Calculated properties

crystal  symmetry  system  method  remark  result
Ru(0001) with 1 ML of H in fcc sites  -  C atom (in C9H24NO3Si, which has no bond to the surface; bonded to 3 H and C; one of 3 alike) of reacted (3-aminopropyl)triethoxysilane (turned into C9H24NO3Si (with H from the slab, with no bond to the surface)), coverage 0.63 × 10¹⁴ cm⁻²  r2SCAN ΔSCF on r2SCAN+rVV10 geometries  not checked against measurements; other products may be lower; the hole is probably overscreened in this small cell  core-level C 1s binding-energy shift (relative to C bonded to 3 H and C in gaseous APTES, after adding the adsorbate-free surface's work function) 0.10 eV; final-state (screening) part of the C 1s shift (relative to C bonded to 3 H and C in gaseous APTES, after adding the adsorbate-free surface's work function) -1.47 eV
α-cristobalite SiO2(101) with 2.4 OSiMe3 and 2.4 OH per nm²  -  C atom (bonded to 3 H and C; one of 2 alike) of intact adsorbed AlMe2(OiPr), coverage 0.61 per nm²  HSE06 ΔSCF on r2SCAN+rVV10 geometries  not checked against measurements; one of several forms of this termination  C 1s XPS chemical shift vs. C bonded to 3 H and one C in gaseous Me2Al(OiPr) -1.33 eV
hydroxylated monoclinic HfO2(-111), with 2.3 terminal OH and 2.3 bridging OH per nm²  -  C atom (in C6H15O3Si; bonded to 2 H, O and C; one of 3 alike) of the adsorbed product of the step O-H* + Si(OEt)4 → O-Si(OEt)3* + EtOH, coverage 0.76 per nm²  r2SCAN ΔSCF on r2SCAN+rVV10 geometries  not checked against measurements; the product may have lower forms  core-level C 1s binding-energy shift (relative to C bonded to 2 H, O and C in gaseous Si(OEt)4) -0.74 eV; initial-state part of the C 1s shift (relative to C bonded to 2 H, O and C in gaseous Si(OEt)4) 0.42 eV; final-state (screening) part of the C 1s shift (relative to C bonded to 2 H, O and C in gaseous Si(OEt)4) -1.16 eV
4H-SiC with SiO2 films on its polar faces (model 4)  -  C atom (bonded to 1 H at 1.09 Å and 3 C at 1.63 to 1.65 Å; 1.5 Å from the defect's centre; 0.9 Å into the 4H-SiC from the interface at the Si face (0001) of 4H-SiC) at a regular C-C bond with added H (charge +1; 0.2 Å into the 4H-SiC from the interface at the Si face (0001) of 4H-SiC) in a stack  r2SCAN ΔSCF on HSE06 geometries  atoms' shifts narrowly missed their lab check; one small model of the interface; the passivant doesn't stay bonded at the defect  C 1s CLS vs. the mean BE inside defect-free 4H-SiC 3.30 eV
bare cubic TaN(100), distorted  -  C atom (bonded to 2 H, C and S) of intact adsorbed EtSH, coverage 0.65 per nm²  r2SCAN ΔSCF on r2SCAN+rVV10 geometries  not checked against measurements; the thin slab distorts; the surface is metastable, as it has a lower form; the slab is probably too thin, so it may be 0.4 eV off  core-level C 1s binding-energy shift (relative to C bonded to 2 H, C and S in gaseous EtSH, after adding the adsorbate-free surface's work function) -1.95 eV; initial-state part of the C 1s shift (relative to C bonded to 2 H, C and S in gaseous EtSH, after adding the adsorbate-free surface's work function) 0.82 eV; final-state (screening) part of the C 1s shift (relative to C bonded to 2 H, C and S in gaseous EtSH, after adding the adsorbate-free surface's work function) -2.77 eV
clean Mo(110) surface  -  C atom (bonded to H, N and C, and to 2 Mo of the surface) of intact adsorbed pyridine, coverage 0.89 × 10¹⁴ cm⁻²  PBEsol ΔSCF on r2SCAN+rVV10 geometries  not checked against measurements  core-level C 1s binding-energy shift (relative to C bonded to H, N and C in gaseous pyridine, after adding the adsorbate-free surface's work function) -1.41 eV
Ir(111)-(2×2) with 0.25 ML of O in fcc sites  -  C atom (bonded to O and Co, and to Ir of the surface) of intact adsorbed CoCp(CO)2, coverage 0.98 × 10¹⁴ cm⁻²  RPBE ΔSCF on r2SCAN+rVV10 geometries  not checked against measurements; partly dissociated, with a bond stretched by over 18%; at best metastable, as a reacted form is lower; a bond of the surface opens  XPS chemical shift of C 1s from C bonded to O and Co in gas-phase cyclopentadienylcobalt dicarbonyl, with the work function of the surface before adsorption added -1.48 eV
Si(100)-(2×1), with one H on each dimer atom  -  C atom (in C5H13AlO; bonded to 3 H and Al; one of 2 alike) of reacted AlMe2(OiPr) (inserted into a surface Si-Si bond), coverage 0.85 per nm²  HSE06 ΔSCF on r2SCAN+rVV10 geometries  not checked against measurements; other products may be lower  shift in C 1s binding energy from that of C bonded to 3 H and Al in dimethylaluminum isopropoxide (DMAI) vapor -1.75 eV
(0001) surface of β-Si3N4 with NH2 and NH coverages of 6.0 and 6.0 nm⁻²  -  C atom (in C6H18N3Ti; bonded to 3 H and N; one of 6 alike) of the adsorbed product of the step N-H* + Ti(NMe2)4 → N-Ti(NMe2)3* + HNMe2, coverage 0.67 × 10¹⁴ cm⁻²  HSE06 ΔSCF on r2SCAN+rVV10 geometries  not checked against measurements; the product may have lower forms  shift in carbon 1s binding energy from that of carbon bonded to 3 H and N in gaseous tetrakis(dimethylamino)titanium -0.95 eV
clean Cu(111) surface  -  C atom (bonded to 3 H and S) of intact adsorbed MeSO3H, coverage 1.14 × 10¹⁴ cm⁻²  r2SCAN ΔSCF on r2SCAN+rVV10 geometries  not checked against measurements  core-level C 1s binding-energy shift (relative to C bonded to 3 H and S in gaseous MeSO3H, after adding the adsorbate-free surface's work function) -1.60 eV; initial-state part of the C 1s shift (relative to C bonded to 3 H and S in gaseous MeSO3H, after adding the adsorbate-free surface's work function) 0.36 eV; final-state (screening) part of the C 1s shift (relative to C bonded to 3 H and S in gaseous MeSO3H, after adding the adsorbate-free surface's work function) -1.96 eV
clean α-Al2O3(0001) surface  -  C atom (bonded to 3 H and C) of intact adsorbed Pt(MeCp)Me3, coverage 0.73 × 10¹⁴ cm⁻²  PBEsol ΔSCF on r2SCAN+rVV10 geometries  not checked against measurements  core-level C 1s binding-energy shift (relative to C bonded to 3 H and C in gaseous Pt(MeCp)Me3) -0.71 eV
C  Fd-3m  O on C's site next to O on C's site, charge +2, atom: C with 3 C at 1.51 to 1.53 Å and 1 O at 1.53 Å, 1.5 Å from the defect  HSE06 ΔSCF on r2SCAN geometries  such values missed their lab check  C 1s core-level shift relative to the perfect crystal 3.60 eV
bare CoSi2(111), ending in a Si-Co-Si trilayer  -  C atom (bonded to 3 H and Si; one of 2 alike) of intact adsorbed SiMe2(NMe2)2, coverage 0.91 per nm²  RPBE ΔSCF on r2SCAN+rVV10 geometries  not checked against measurements; the hole is probably overscreened in this small cell  C 1s XPS chemical shift vs. C bonded to 3 H and Si in BDMADMS vapor with the adsorbate-free surface's work function added 0.47 eV